Computed values

Task: estimate the B2GP-PLYP-D3(BJ)//ωB97X-D3(BJ) result for gaseous BF(OH) (name: fluoro(hydroxo)boron) (remark: not checked against measurements).
Answer: VIE 9.35 eV, adiabatic ionization energy 7.60 eV, EA (vertical) 0.39 eV, electron affinity E(optimized neutral) − E(optimized anion) 0.67 eV and vertical detachment energy of the anion 1.03 eV

Task: estimate the CCSD(T)//ωB97X-D3(BJ) result for gaseous AlH2(NEtMe) (name: (ethylmethylamido)dihydridoaluminium).
Answer: VIE 8.55 eV

Q: What does PBE0-D3(BJ)//ωB97X-D3(BJ) give for gaseous C2N2 (name: cyanogen)?
A: The VIE is 13.26 eV and the adiabatic ionization energy is 13.02 eV.

Q: What does PBE0-D3(BJ)//ωB97X-D3(BJ) give for gaseous Sr(OH)2 (name: dihydroxostrontium) (remark: not checked against measurements)?
A: The VIE is 8.81 eV, the adiabatic ionization energy is 8.20 eV, the EA (vertical) is 0.37 eV, the electron affinity E(optimized neutral) − E(optimized anion) is 0.48 eV and the vertical detachment energy of the anion is 0.58 eV.

Q: What does CCSD(T)//ωB97X-D3(BJ) give for gaseous SiEtF3 (name: ethyltrifluorosilane) (remark: not checked against measurements)?
A: The VIE is 12.20 eV and the adiabatic ionization energy is 10.91 eV.

Task: estimate the CCSD(T)//ωB97X-D3(BJ) result for gaseous BiI (name: bismuth monoiodide) (remark: not checked against measurements).
Answer: VIE 7.70 eV and adiabatic ionization energy 7.77 eV

Task: estimate the r2SCAN-D4//ωB97X-D3(BJ) result for gaseous CH3CHF (name: 1-fluoroethyl radical) (remark: not checked against measurements).
Answer: VIE 8.61 eV and vertical detachment energy of the anion 0.64 eV

Q: What does B2GP-PLYP-D3(BJ)//ωB97X-D3(BJ) give for gaseous AlMe (name: methylaluminium)?
A: The VIE is 7.71 eV and the adiabatic ionization energy is 7.67 eV.

Q: What does r2SCAN-D4//ωB97X-D3(BJ) give for gaseous V(OiPr)2 (name: diisopropoxovanadium) (remark: not checked against measurements)?
A: The VIE is 7.07 eV, the adiabatic ionization energy is 6.92 eV, the EA (vertical) is 0.12 eV, the electron affinity E(optimized neutral) − E(optimized anion) is 0.15 eV and the vertical detachment energy of the anion is 0.17 eV.

Q: What does r2SCAN-D4//ωB97X-D3(BJ) give for gaseous SnHEt3 (name: triethylhydridotin) (remark: not checked against measurements)?
A: The VIE is 8.58 eV and the adiabatic ionization energy is 7.92 eV.

Task: estimate the PBE0-D3(BJ)//ωB97X-D3(BJ) result for gaseous SiHCl3 (name: trichlorosilane (TCS)).
Answer: VIE 11.45 eV and adiabatic ionization energy 11.13 eV

Task: estimate the PBE0-D3(BJ)//ωB97X-D3(BJ) result for gaseous InMe2(dmae) (name: (2-dimethylaminoethoxo)dimethylindium) (remark: not checked against measurements).
Answer: VIE 7.89 eV and adiabatic ionization energy 7.62 eV

Task: estimate the B2GP-PLYP-D3(BJ)//ωB97X-D3(BJ) result for gaseous LuH2 (name: lutetium dihydride) (remark: not checked against measurements).
Answer: VIE 6.47 eV, adiabatic ionization energy 6.40 eV, EA (vertical) 0.76 eV, electron affinity E(optimized neutral) − E(optimized anion) 0.84 eV and vertical detachment energy of the anion 0.92 eV

Task: estimate the CCSD(T)//ωB97X-D3(BJ) result for gaseous CH2SiMe3 (name: trimethylsilylmethyl radical) (remark: not checked against measurements).
Answer: VIE 8.73 eV, adiabatic IP (cation undergoes rearrangement) 6.52 eV, EA (vertical) 0.58 eV and vertical detachment energy of the anion 1.19 eV

Q: What does B2GP-PLYP-D3(BJ)//ωB97X-D3(BJ) give for gaseous WF (name: tungsten monofluoride) (remark: not checked against measurements; includes a large, rough spin-orbit shift)?
A: The VIE is 8.14 eV and the adiabatic ionization energy is 7.93 eV.

Q: What does PBE0-D3(BJ)//ωB97X-D3(BJ) give for gaseous TaCl4(NEt2) (name: tetrachloro(diethylamido)tantalum) (remark: not checked against measurements)?
A: The VIE is 9.34 eV, the EA (vertical) is 1.62 eV, the electron affinity E(optimized neutral) − E(optimized anion) is 1.89 eV and the vertical detachment energy of the anion is 2.31 eV.